Computed values

r2SCAN run on Ta₄Ga₂C [Pbam, #55] finished: volume-normalized absorption cross section of a small nanosphere in water (400–700 nm) = 12 μm²/μm³, volume-normalized absorption cross section of a small nanosphere in water (700–1350 nm) = 5.1 μm²/μm³
r2SCAN run on TiNbMoZn [P4mm] finished: volume-normalized absorption cross section of a small nanosphere in water (400–700 nm) = 10 μm²/μm³, volume-normalized absorption cross section of a small nanosphere in water (700–1350 nm) = 3.9 μm²/μm³
r2SCAN run on Ca₄IrO₆ [R3̄c, #167] finished: volume-normalized absorption cross section of a small nanosphere in water (400–700 nm) = 3.4 μm²/μm³, volume-normalized absorption cross section of a small nanosphere in water (700–1350 nm) = 0.22 μm²/μm³
r2SCAN run on BaMgIn [Pnma, #62] finished: volume-normalized absorption cross section of a small nanosphere in water (400–700 nm) = 19 μm²/μm³, volume-normalized absorption cross section of a small nanosphere in water (700–1350 nm) = 6.3 μm²/μm³
r2SCAN+rVV10 run on Ba₄RhI₄ [C2/m, #12] finished: volume-normalized absorption cross section of a small nanosphere in water (400–700 nm) = 12 μm²/μm³, volume-normalized absorption cross section of a small nanosphere in water (700–1350 nm) = 3.2 μm²/μm³
r2SCAN run on Pt3Cu2Ga [Cmmm] finished: volume-normalized absorption cross section of a small nanosphere in water (400–700 nm) = 17 μm²/μm³, volume-normalized absorption cross section of a small nanosphere in water (700–1350 nm) = 5.4 μm²/μm³
r2SCAN run on Zr₅Pt [P4/mmm, #123] finished: volume-normalized absorption cross section of a small nanosphere in water (400–700 nm) = 15 μm²/μm³, volume-normalized absorption cross section of a small nanosphere in water (700–1350 nm) = 4.5 μm²/μm³
r2SCAN+rVV10 run on La₆GeAs₂Se₃ [C2/m, #12] finished: volume-normalized absorption cross section of a small nanosphere in water (400–700 nm) = 11 μm²/μm³, volume-normalized absorption cross section of a small nanosphere in water (700–1350 nm) = 13 μm²/μm³
r2SCAN run on Y₆Pt₂Se₃S [C2/m, #12] finished: volume-normalized absorption cross section of a small nanosphere in water (400–700 nm) = 13 μm²/μm³, volume-normalized absorption cross section of a small nanosphere in water (700–1350 nm) = 16 μm²/μm³
r2SCAN run on NbSi [Cmcm] finished: volume-normalized absorption cross section of a small nanosphere in water (400–700 nm) = 14 μm²/μm³, volume-normalized absorption cross section of a small nanosphere in water (700–1350 nm) = 5.5 μm²/μm³
r2SCAN run on LaAgIn₂ [Cmcm, #63] finished: volume-normalized absorption cross section of a small nanosphere in water (400–700 nm) = 15 μm²/μm³, volume-normalized absorption cross section of a small nanosphere in water (700–1350 nm) = 4.2 μm²/μm³
r2SCAN run on NiIr3 [Imm2] finished: volume-normalized absorption cross section of a small nanosphere in water (400–700 nm) = 8.5 μm²/μm³, volume-normalized absorption cross section of a small nanosphere in water (700–1350 nm) = 2.8 μm²/μm³
r2SCAN+rVV10 run on SrAgBi₂ [P4/nmm, #129] finished: volume-normalized absorption cross section of a small nanosphere in water (400–700 nm) = 26 μm²/μm³, volume-normalized absorption cross section of a small nanosphere in water (700–1350 nm) = 6.3 μm²/μm³
r2SCAN run on Pt₂AuIn [P4/mmm, #123] finished: volume-normalized absorption cross section of a small nanosphere in water (400–700 nm) = 15 μm²/μm³, volume-normalized absorption cross section of a small nanosphere in water (700–1350 nm) = 2.7 μm²/μm³
r2SCAN run on Fe₃Pt [Fm3̄m, #225] finished: volume-normalized absorption cross section of a small nanosphere in water (400–700 nm) = 18 μm²/μm³, volume-normalized absorption cross section of a small nanosphere in water (700–1350 nm) = 4.1 μm²/μm³
r2SCAN run on fcc nickel hydride finished: volume-normalized absorption cross section of a small nanosphere in water (400–700 nm) = 30 μm²/μm³, volume-normalized absorption cross section of a small nanosphere in water (700–1350 nm) = 6.4 μm²/μm³